When the reaction O-H* + HfCp(OMe)3 → O-Hf(C5H5)(OMe)2* + MeOH (HfCp(OMe)3 = (cyclopentadienyl)trimethoxohafnium) on amorphous HfO2 with 6.7 OH/nm² (cell footprint 1.19 nm², gas pressure set to 10 Pa) is calculated with transition-state theory on HSE06-D3(BJ)//r²SCAN+rVV10 (remark: r2SCAN+rVV10 missed its lab check on sticking probabilities; includes a surface proton's move; one patch of a glass that a learned potential made), the log10 of the site-normalised net rate (s⁻¹) at 150 °C, parallel reactions not considered is 3.8, the log10 of the site-normalised net rate (s⁻¹) at 250 °C, parallel reactions not considered is 4.1, the log10 of the site-normalised net rate (s⁻¹) at 350 °C, parallel reactions not considered is 4.1 and the log10 of the site-normalised net rate (s⁻¹) at 450 °C, parallel reactions not considered is 4.0.
We ran transition-state theory on rev-vdW-DF2//r²SCAN+rVV10 on the reaction [C4H9O3P]H* + HfCl4 → [C4H9O3P]HfCl3* + HCl at a full inhibitor layer of butylphosphonic acid (bound by BuPO3H2 + OH* → PC4H10O3* + H2O; 5.4 per nm²), less one molecule per cell, on amorphous Al2O3 with 7.2 OH/nm² (cell footprint 1.11 nm², gas pressure set to 10 Pa) (remark: not checked against measurements; a chelated product may be lower; one patch of a glass that a learned potential made; the reference layer relaxed to a lower form; the slab has a lower form; with estimated vibrations) and found that its log10 of the site-normalised net rate (s⁻¹) at 150 °C, parallel reactions not considered is 0.6, its log10 of the site-normalised net rate (s⁻¹) at 250 °C, parallel reactions not considered is 0.3 and its log10 of the site-normalised net rate (s⁻¹) at 350 °C, parallel reactions not considered is 0.2.
When the reaction OH* + toluidine → C7H8N* + H2O (toluidine = p-toluidine) on amorphous SiO2 with 4.1 OH/nm² (cell footprint 1.45 nm², gas pressure set to 10 Pa) is calculated with transition-state theory on HSE06-D3(BJ)//r²SCAN+rVV10 (remark: r2SCAN+rVV10 missed its lab check on sticking probabilities; one patch of a glass that a learned potential made; the slab has a lower form), the log10 of the site-normalised net rate (s⁻¹) at 150 °C, parallel reactions not considered is -8.1, the log10 of the site-normalised net rate (s⁻¹) at 250 °C, parallel reactions not considered is -6.8, the log10 of the site-normalised net rate (s⁻¹) at 350 °C, parallel reactions not considered is -6.1 and the log10 of the site-normalised net rate (s⁻¹) at 450 °C, parallel reactions not considered is -5.5.
We ran transition-state theory on optB88-vdW//r²SCAN+rVV10 on the reaction Mo(NtBu)2(NMe2)2 → Mo(NtBu)(NMe2)2* + NtBu* (Mo(NtBu)2(NMe2)2 = bis(tert-butylimido)bis(dimethylamido)molybdenum) at a full inhibitor layer of pyridine (bound by pyridine → C5H4N* + ½ H2; 4.6 per nm²) on bare Mo(110) (1.54 nm² cell, gas at 10 Pa) (remark: not checked against measurements; from a constrained structure, not a true saddle; the final products' energy is unknown; the inhibitors move aside, over an unknown barrier; with estimated vibrations) and found that its log10 of the site-normalised net rate (s⁻¹) at 150 °C, parallel reactions not considered is -100.2, its log10 of the site-normalised net rate (s⁻¹) at 250 °C, parallel reactions not considered is -82.3 and its log10 of the site-normalised net rate (s⁻¹) at 350 °C, parallel reactions not considered is -70.1.
We ran transition-state theory on HSE06-D3(BJ)//r²SCAN+rVV10 on the reaction O-H* + Hf(NMe2)4 → O-Hf(NMe2)3* + HNMe2 (Hf(NMe2)4 = tetrakis(dimethylamido)hafnium) on β-phase Si3N4(0001) covered by 6.0 OH and 6.0 NH per nm² (cell footprint 1.50 nm², gas pressure set to 10 Pa) (remark: r2SCAN+rVV10 missed its lab check on sticking probabilities; a lower path may exist; the slab has a lower form) and found that its log10 of the site-normalised net rate (s⁻¹) at 150 °C, parallel reactions not considered is 4.1, its log10 of the site-normalised net rate (s⁻¹) at 250 °C, parallel reactions not considered is 4.1, its log10 of the site-normalised net rate (s⁻¹) at 350 °C, parallel reactions not considered is 4.0 and its log10 of the site-normalised net rate (s⁻¹) at 450 °C, parallel reactions not considered is 3.7.
When the reaction acetone → C3H5O* + H* (by C-H scission) on pristine Cu(111) (cell footprint 0.88 nm², gas pressure set to 10 Pa) is calculated with transition-state theory on r²SCAN+rVV10 (remark: this method missed its lab check on sticking probabilities; assumes that the H is carried off), the log10 of the site-normalised net rate (s⁻¹) at 150 °C, parallel reactions not considered is -2.1, the log10 of the site-normalised net rate (s⁻¹) at 250 °C, parallel reactions not considered is -1.7, the log10 of the site-normalised net rate (s⁻¹) at 350 °C, parallel reactions not considered is -1.4 and the log10 of the site-normalised net rate (s⁻¹) at 450 °C, parallel reactions not considered is -1.2.
We ran transition-state theory on r²SCAN+rVV10 on the reaction WCl5 → WCl4* + Cl* at a full inhibitor layer of butanethiol (bound by BuSH → C4H9* + S* + ½ H2; 2.7 per nm²) on pristine W(110) (cell footprint 1.48 nm², gas pressure set to 10 Pa) (remark: not checked against measurements; from a constrained structure, not a true saddle; the adsorbed precursor is ionized, so this holds only at about one per cell; the inhibitors move aside, over an unknown barrier; the product can fall back, so it assumes a further step that takes 1 s; the rate leaves out the wait in a deeper state, so may be far too fast; the top may be a constrained point on the way into the layer; with estimated vibrations) and found that its log10 of the site-normalised net rate (s⁻¹) at 250 °C, parallel reactions not considered is 4.1, its log10 of the site-normalised net rate (s⁻¹) at 400 °C, parallel reactions not considered is 4.0 and its log10 of the site-normalised net rate (s⁻¹) at 550 °C, parallel reactions not considered is 1.5.
We ran transition-state theory on r²SCAN+rVV10 on the reaction Ru(PhEt)(Et-chd) → Ru(PhEt)* + Et-chd* (Ru(PhEt)(Et-chd) = (1-ethyl-1,4-cyclohexadiene)(ethylbenzene)ruthenium) at a full inhibitor layer of ethanol (bound by EtOH → C2H5O* + ½ H2; 5.7 per nm²) on pristine Ru(0001) (cell footprint 1.57 nm², gas pressure set to 10 Pa) (remark: not checked against measurements; from a constrained structure, not a true saddle; the final products' energy is unknown; the inhibitors move aside, over an unknown barrier; with estimated vibrations) and found that its log10 of the site-normalised net rate (s⁻¹) at 150 °C, parallel reactions not considered is -50.1, its log10 of the site-normalised net rate (s⁻¹) at 250 °C, parallel reactions not considered is -40.6 and its log10 of the site-normalised net rate (s⁻¹) at 350 °C, parallel reactions not considered is -34.1.
When the reaction Ru(EtCp)2 → C14H17Ru* + H* (by C-H scission, on the surface's metal atoms; Ru(EtCp)2 = bis(ethylcyclopentadienyl)ruthenium) at a full inhibitor layer of pivalic acid (bound by tBuCOOH → C5H9O2* + ½ H2; 3.9 per nm²) on clean TiN(100) (cell footprint 1.78 nm², gas pressure set to 10 Pa) is calculated with transition-state theory on r²SCAN+rVV10 (remark: not checked against measurements; from a constrained structure, not a true saddle; its electronic state is in doubt; the final products' energy is unknown; the reference layer relaxed to a lower form; with estimated vibrations), the log10 of the site-normalised net rate (s⁻¹) at 150 °C, parallel reactions not considered is -30.0, the log10 of the site-normalised net rate (s⁻¹) at 250 °C, parallel reactions not considered is -24.4 and the log10 of the site-normalised net rate (s⁻¹) at 350 °C, parallel reactions not considered is -20.6.